- BiHgO2I (P4mm): DFT-r2SCAN density-of-states mass of the electrons 0.64 mₑ, electron mass in the lightest direction 0.33 mₑ, electron mass in the heaviest direction 2.87 mₑ, electrons' distance to the next band at their edge 1.63 eV, density-of-states mass of the holes 4.31 mₑ, hole mass in the lightest direction 0.94 mₑ
- Ga₄P₄Se₃S₁₃ (#1): r2SCAN+rVV10 density-of-states mass of the electrons 1.43 mₑ, electron mass in the lightest direction 0.77 mₑ, electron mass in the heaviest direction 4.35 mₑ, electrons' distance to the next band at their edge 0.21 eV, density-of-states mass of the holes 3.01 mₑ, hole mass in the lightest direction 0.70 mₑ
- Ga₄P₃HS (#31): r2SCAN+D4 density-of-states mass of the electrons 1.17 mₑ, electrons' least distance to the next band, among the states near their edge 0.00 eV, electron mass in the lightest direction 0.34 mₑ, electron mass in the heaviest direction 6.34 mₑ, electrons' distance to the next band at their edge 0.16 eV, density-of-states mass of the holes 0.70 mₑ
- K₂MgTa₂O₇ (#166): DFT-r2SCAN density-of-states mass of the electrons 0.64 mₑ, electron mass in the lightest direction 0.62 mₑ, electron mass in the heaviest direction 0.67 mₑ, electrons' distance to the next band at their edge 1.47 eV, density-of-states mass of the holes 4.79 mₑ, hole mass in the lightest direction 2.09 mₑ
- Li₂HgO₂ (#139): r2SCAN+rVV10 density-of-states mass of the electrons 4.46 mₑ, electron mass in the lightest direction 0.69 mₑ, electron mass in the heaviest direction 45.15 mₑ, electrons' distance to the next band at their edge 1.98 eV, density-of-states mass of the holes 3.77 mₑ, hole mass in the lightest direction 0.97 mₑ
- anti-litharge cuprous iodide: r2SCAN+D4 density-of-states mass of the electrons 0.24 mₑ, electrons' least distance to the next band, among the states near their edge 1.25 eV, electron mass in the lightest direction 0.24 mₑ, electron mass in the heaviest direction 0.26 mₑ, electrons' distance to the next band at their edge 1.34 eV, density-of-states mass of the holes 2.02 mₑ; vs experiment: CuI (F-43m): electron mass = 0.33 m_e (weighted average over directions)
- BaSnS₂ (#14): r2SCAN+rVV10 density-of-states mass of the electrons 2.39 mₑ, electron mass in the lightest direction 0.23 mₑ, electron mass in the heaviest direction 1.63 mₑ, electrons' distance to the next band at their edge 0.24 eV, density-of-states mass of the holes 1.66 mₑ, hole mass in the lightest direction 0.62 mₑ
- Bi3InS6 (R3m): r2SCAN+rVV10 density-of-states mass of the electrons 0.43 mₑ, electron mass in the lightest direction 0.18 mₑ, electron mass in the heaviest direction 13.23 mₑ, electrons' distance to the next band at their edge 0.24 eV, density-of-states mass of the holes 1.05 mₑ, hole mass in the lightest direction 0.96 mₑ
- Tl₂ZrSnS₄ (#15): DFT-r2SCAN density-of-states mass of the electrons 0.37 mₑ, electron mass in the lightest direction 0.23 mₑ, electron mass in the heaviest direction 0.52 mₑ, electrons' distance to the next band at their edge 0.62 eV, density-of-states mass of the holes 2.46 mₑ, hole mass in the lightest direction 0.42 mₑ
- TlGaO₂ (#155): DFT-r2SCAN density-of-states mass of the electrons 3.78 mₑ, electron mass in the lightest direction 0.45 mₑ, electron mass in the heaviest direction 4.10 mₑ, electrons' distance to the next band at their edge 1.91 eV, density-of-states mass of the holes 1.92 mₑ, hole mass in the lightest direction 0.70 mₑ
- cesium silver indium chloride double perovskite (#225): r2SCAN+rVV10 density-of-states mass of the electrons 0.30 mₑ, electron mass in the lightest direction 0.30 mₑ, electron mass in the heaviest direction 0.30 mₑ, electrons' distance to the next band at their edge 4.15 eV, density-of-states mass of the holes 5.09 mₑ, hole mass in the lightest direction 0.83 mₑ
- Tl₂MnVI₆ (#225): r2SCAN+rVV10 density-of-states mass of the electrons 0.76 mₑ, electron mass in the lightest direction 0.59 mₑ, electron mass in the heaviest direction 0.59 mₑ, electrons' distance to the next band at their edge 0.96 eV, density-of-states mass of the holes 7.93 mₑ, hole mass in the lightest direction 3.29 mₑ